DFT results

Task: estimate the PET-MAD (a learned potential) result for O on Re(0001) under +8% strain.
Answer: O adsorption energy at 1/4 ML coverage -5.24 eV, E_ads(O) from 1/4 to 1/2 ML -4.91 eV, differential O adsorption energy from 1/2 to 1 ML -4.09 eV and ν⊥(O) at 1/4 ML 494 cm⁻¹

Q: What does BEEF-vdW (VASP) give for O on Nb(110) under +2% strain?
A: The O adsorption energy at 1/4 ML coverage is -4.87 eV, the E_ads(O) from 1/4 to 1/2 ML is -4.59 eV, the differential O adsorption energy from 1/2 to 1 ML is -3.80 eV and the change in surface work function upon adsorption of 1/4 ML is -0.08 eV.

Q: What does PET-MAD (a learned potential) give for oxygen chemisorbed on a one-atom-thick palladium overlayer on the (111) face of nickel at +3.6 percent strain?
A: The O adsorption energy at 1/4 ML coverage is -1.36 eV, the E_ads(O) from 1/4 to 1/2 ML is -1.02 eV, the differential O adsorption energy from 1/2 to 1 ML is 1.22 eV and the ν⊥(O) at 1/4 ML is 502 cm⁻¹.

Q: What does PET-MAD (a learned potential) give for the O/V(1 ML)/Ru/V(110) system subjected to -4.9% strain?
A: The O adsorption energy at 1/4 ML coverage is -6.14 eV, the E_ads(O) from 1/4 to 1/2 ML is -5.00 eV, the differential O adsorption energy from 1/2 to 1 ML is -4.22 eV and the ν⊥(O) at 1/4 ML is 465 cm⁻¹.